amorphous Si3N4 with 4.3 NH2 and 4.3 NH per nm², carrying the product of CoCp(CO)2 → Co(C5H5)(CO)* + CO, reaction Co(C5H5)(CO)* + H2 → CoH(C5H5)(CO)* + H* (with that H on an atom that held the fragment), 1.16 nm² surface unit cell, gas-phase pressure of 10 Pa; transition-state theory on rev-vdW-DF2//r²SCAN+rVV10 (remark: not checked against measurements; a spin crossing wasn't calculated; from a constrained structure, not a true saddle; its edge-sharing tetrahedra may be unusually reactive; its electronic state is in doubt; one patch of a glass that a learned potential made; other bonds change too; the path runs on past a lower product; the precursor's own reaction is doubtful; the product can fall back, so it assumes a further step that takes 1 s; the slab has a lower form; with estimated vibrations); log10 of the site-normalized net reaction rate in s⁻¹ at 150 °C, with competing channels neglected -12.4; log10 of the site-normalized net reaction rate in s⁻¹ at 250 °C, with competing channels neglected -12.0; log10 of the site-normalized net reaction rate in s⁻¹ at 350 °C, with competing channels neglected -11.8; log10 of the site-normalized net reaction rate in s⁻¹ at 450 °C, with competing channels neglected -11.6